Computed values

crystal	symmetry	case	functional	remark	result	experiment
SrRuRhSi2	I-4m2	-	PET-MAD-S 1.6 (machine-learned potential)	-	lowest optical phonon frequency at Γ (imaginary shown as negative) 133.2 cm⁻¹	-
tetragonal AgCuTl2Cl6	I4/mmm, #139	neutral missing chlorine atom (VCl) (site 2 of 2), supercell size: 30 atoms, reference: pure elements	DFT-PBEsol	doubtful: the cell's symmetry or starting geometry may have kept it from a lower structure	defect formation enthalpy ΔH_f 0.99 eV	-
monoclinic Ni6SnSe2	Cm, #8	indium at the tin position (InSn), 1 of 4 replaced	hybrid DFT (HSE06)	-	substitution energy E_sub 0.33 eV	-
monoclinic Ag2Al	P2_1/m, #11	-	DFT (r2SCAN)	-	average volume per atom 16.6 Å^3/atom	-
orthorhombic In3Ga3As2Sb4	Pmm2, #25	zinc at the gallium position (ZnGa) (site 1 of 3), 1 of 6 replaced	DFT (r2SCAN)	-	a-axis length 4.328 Å; lattice parameter b 4.366 Å; c lattice constant 18.79 Å; ⟨d⟩ from the doped site to its 4 NNs 2.623 Å; change in cell volume per atom -0.688 %	-
Mg3Y3IrPt2	P-62m	(10-10) surface, 12.6 Å film	hybrid DFT (HSE06)	-	density of states within about 0.2 eV of the Fermi energy 0.501 states/eV per atom	-
monoclinic ZnSbN	Cm, #8	aluminum at the zinc position (AlZn) (site 2 of 2), 1 of 10 replaced	HSE06+D3(BJ)	doubtful: the average over energy may be far from the value at the Fermi level itself, and can even change the other way	density of states within about 0.4 eV of the Fermi energy 0.142 states/eV per atom	-
cubic ScCu4Al	F-43m, #216	neutral interstitial nitrogen (N_{i}), 24-atom host supercell	hybrid DFT (HSE06)	-	density of states within about 0.4 eV of the Fermi energy 0.217 states/eV per atom	-
Ca2PbBr6	C2/m	-	r²SCAN+D3(BJ)	-	ΔH_f -2.08 eV atom⁻¹	-
trigonal MnHfAs2	P-3m1, #164	neutral interstitial carbon (C_{i}), 32-atom host supercell	r²SCAN+rVV10	doubtful	total magnetization of the cell 32.48 Bohr magnetons	-
tetragonal CaHf4Zn5 (110) surface	P4/mmm, #123	7.0-Å-thick slab	DFT-PBEsol	-	surface energy 1.57 J/m2	-
trigonal WMoCuAl9	P312, #149	neutral copper-on-aluminum antisite defect (CuAl) (site 1 of 4), 36-atom host supercell	DFT (r2SCAN)	-	average outward displacement of the defect's nearest neighbors -0.029 Å; largest displacement of a host atom 0.130 Å	-
monoclinic PdNi4 (100) surface	C2/m, #12	7.2-Å-thick slab	rMS-RPBEl	-	E_vac − E_F 4.41 eV	-
orthorhombic Sc4S3	Cmmm, #65	bromine at the sulfur position (BrS) (site 1 of 2), 1 of 12 replaced	DFT (r2SCAN)	-	a-axis length 7.281 Å; lattice parameter b 10.20 Å; c lattice constant 3.645 Å; ⟨d⟩ from the doped site to its 6 NNs 2.863 Å; change in cell volume per atom 0.989 %	-
monoclinic TlAuI6	C2/m, #12	-	DFT-PBEsol	without LO-TO splitting	ω_max(Γ) 191 cm⁻¹	-
tetragonal NpFe2Si2 (100) surface	I4/mmm, #139	7.8-Å-thick slab	DFT-PBEsol	doubtful	mean nearest-neighbor separation 2.334 Å; slab thickness between the outermost nuclei 6.229 Å; shortest interatomic distance 2.196 Å	-
orthorhombic LaY3In2 (110) surface	Pmc2_1, #26	14.0-Å-thick slab	HSE12	-	E_vac − E_F 3.52 eV	-
tetragonal Ti2MoWCo6Pt6	I-42m, #121	-	EAM (force field)	-	shear sound speed (polycrystalline) 2.057 km/s; Debye temperature derived from elastic moduli 286.8 K	-
orthorhombic TeO2 (010) surface	Fdd2, #43	10.6-Å-thick slab	MACE-MPA-0 (machine-learned potential)	-	surface energy 0.46 J/m2	-
tetragonal Ti5In11	P4mm, #99	mercury at the indium position (HgIn) (site 1 of 7), 1 of 22 replaced	MS0	-	density of states within about 0.4 eV of the Fermi energy 0.506 states/eV per atom	-
monoclinic Hf3Ti2S10	C2/m, #12	two-dimensional (2D) nanosheet, 2L	BEEF-vdW	-	ionization potential (IP) 6.49 eV	-
spinel NiRh2S4	-	-	DFT (r2SCAN)	-	ρ 5.781 g/cm3; mean nearest-neighbor separation 2.231 Å; a-axis length 9.664 Å; mean interatomic distance between nickel and its 4 nearest neighbouring atoms 2.176 Å	a = 9.64 Å (spinel, impure sample)
Mn2CrCGe	I4/mcm	(100) surface, 10.4 Å film	hybrid DFT (HSE06)	-	magnetization M 1.73 μB/atom	-
orthorhombic BaLuAgS3	Cmcm, #63	-	DFT-PBEsol	-	ΔH_f -1.66 eV atom⁻¹	-
Au6AgIn2	-	(100) slab, around 9 angstroms thick, outermost indium swapped out for cadmium	HSEsol	-	calculated bandgap 0.00 eV	-
monoclinic Pd6SnBi2	Cm, #8	arsenic at the tin position (AsSn), 1 of 4 replaced	r²SCAN+D3(BJ)	doubtful	substitution energy E_sub 1.18 eV	-
tetragonal RuRhPt6	P4/mmm, #123	neutral interstitial carbon (C_{i}), 32-atom host supercell	DFT (r2SCAN)	-	density of states within about 0.4 eV of the Fermi energy 1.321 states/eV per atom	-
monoclinic BeZnTe2 (010) surface	Cm, #8	10.3-Å-thick slab	DFT (r2SCAN)	-	surface energy 0.35 J/m2	-
hexagonal HfCoSn	P-62c, #190	neutral tin-on-cobalt antisite defect (SnCo) (10-fold site), 36-atom host supercell	DFT-PBEsol	-	density of states within about 0.4 eV of the Fermi energy 0.439 states/eV per atom	-
Y3Sc2In2N7	R3m	La substituting for Y (site 1 of 3), 1 in 9	hybrid DFT (HSE06)	-	calculated widest gap in the density of states around E_F 1.840 eV; calculated energy gap between occupied and unoccupied states 1.840 eV	-
SrBeSbH	P3m1	(11-20) surface, 8.4 Å film	hybrid DFT (HSE06)	-	surface energy 0.75 J/m2	-
orthorhombic Fe3CoNi8	Cmmm, #65	neutral missing iron atom (VFe) (next to 1 Co and 11 Ni), 24-atom host supercell	DFT-PBEsol	-	total magnetization of the cell 26.73 Bohr magnetons; largest single-site spin moment (m_max) 2.740 Bohr magnetons	-